Simulation summary

Within r2SCAN+D3(BJ)-ATM, a neutral Al vacancy defect in YAlCO [R-3m] (32-atom cell, from the pure elements) is found to have a defect formation energy of 6.15 eV.